DFT results

Q: What does DFT (r2SCAN) give for Ni2Au3Ba (P6/mmm)?
A: The energy of formation is -0.3 eV/atom.

Q: What does hybrid DFT (HSE06) give for Ni3Co4Pt (P3m1)?
A: The energy of formation is -0.1 eV/atom.

Task: estimate the rVV10 result for Pb2Se3 (R-3m).
Answer: energy of formation -0.3 eV/atom

Q: What does MACE-MPA-0 (machine-learned potential) give for CaO2 (C2/c)?
A: The energy of formation is -2.1 eV/atom.
Experimentally, CaO2 (I4/mmm) has a formation enthalpy of -157.5 kcal/mol, or -2.277 eV/atom.

Q: What does MS1 give for HfAl2BaO6 (R32) (remark: doubtful: it includes the strain energy of another functional's geometry)?
A: The energy of formation is -3.0 eV/atom.

Task: estimate the PET-OMat-S (machine-learned potential) result for Al4Fe5Mn (P4/mmm).
Answer: energy of formation -0.3 eV/atom

Task: estimate the vdW-DF-C09 result for VOI (P2/c) (remark: doubtful: it includes the strain energy of another functional's geometry).
Answer: energy of formation -1.9 eV/atom

Task: estimate the r2SCAN+D3(BJ) result for Al4Ga2P5As (Cm) (remark: doubtful: it includes the strain energy of another functional's geometry).
Answer: energy of formation -0.6 eV/atom

Task: estimate the hybrid DFT (HSE06) result for Hg4CdMgSe2Te4 (C2).
Answer: energy of formation -0.4 eV/atom

Q: What does vdW-DF-C09 give for Mn3VTe8 (R-3m) (remark: doubtful: it includes the strain energy of another functional's geometry)?
A: The energy of formation is -0.1 eV/atom.

Task: estimate the rSCAN result for BiYMg2O6 (R3).
Answer: energy of formation -2.6 eV/atom

Q: What does DFT-PBEsol give for MnPd4 (P-1)?
A: The energy of formation is -0.1 eV/atom.

Q: What does hybrid DFT (HSE06) give for Co2Pd3 (Cmmm)?
A: The energy of formation is -0.3 eV/atom.

Task: estimate the DFT-PBEsol result for RuCaSi3 (Cmmm).
Answer: energy of formation -0.5 eV/atom

Task: estimate the DFT (r2SCAN) result for Sn2ZrPbO7 (P21/m).
Answer: energy of formation -2.2 eV/atom

Task: estimate the rMS-RPBEl result for Pt2Mo3 (P63/mmc) (remark: doubtful: it includes the strain energy of another functional's geometry).
Answer: energy of formation 0.5 eV/atom

Task: estimate the LAK result for WTaN2 (P-3m1) (remark: doubtful: it includes the strain energy of another functional's geometry).
Answer: energy of formation -0.5 eV/atom

Q: What does DFT (LDA) give for NiOF3 (C2/m) (remark: doubtful: it includes the strain energy of another functional's geometry)?
A: The energy of formation is -1.2 eV/atom.

Q: What does DFT-PBEsol give for SrLi2Cu (Cmcm)?
A: The energy of formation is 0.0 eV/atom.

Q: What does TPSS give for Pb3S2Te (Immm) (remark: doubtful: it includes the strain energy of another functional's geometry)?
A: The energy of formation is -0.5 eV/atom.

Q: What does PET-MAD-S 1.6+D3(BJ) (machine-learned potential) give for C5H5BrIN (P21/m)?
A: The energy of formation is -0.1 eV/atom.

Task: estimate the DFT-PBEsol result for Ni8Co3 (C2/m).
Answer: energy of formation 0.0 eV/atom

Q: What does RPA@r2SCAN give for TiMoRuCo3 (R3m) (remark: doubtful: it includes the strain energy of another functional's geometry)?
A: The energy of formation is 0.0 eV/atom.

Q: What does DFT (LDA) give for Hg2Mg2SSe3 (P3m1)?
A: The energy of formation is -0.8 eV/atom.

Q: What does r2SCAN+SOC give for AuScTe2 (R-3m)?
A: The energy of formation is -0.7 eV/atom.

Task: estimate the DFT-PBEsol result for Ti2Ta (P63/mmc).
Answer: energy of formation 0.2 eV/atom

Q: What does DFT-PBEsol give for AgInTeSe (P1) (P1 order with 58% unlike pairs)?
A: The energy of formation is -0.3 eV/atom.

Q: What does DFT (LDA) give for Bi2Ba2O5 (P21/c) (remark: doubtful: it includes the strain energy of another functional's geometry)?
A: The energy of formation is -2.2 eV/atom.

Task: estimate the PET-MAD-S 1.6 (machine-learned potential) result for Al2Ga3P4Sb (R3m).
Answer: energy of formation -0.5 eV/atom

Q: What does hybrid DFT (HSE06) give for CoNi4Nb (F-43m) (remark: doubtful)?
A: The energy of formation is -0.2 eV/atom.

Q: What does PET-OMat-S (machine-learned potential) give for LaScPtFeZn4 (Amm2)?
A: The energy of formation is -0.4 eV/atom.

Q: What does DFT-PBEsol give for PdZrGe4 (P2/m)?
A: The energy of formation is -0.2 eV/atom.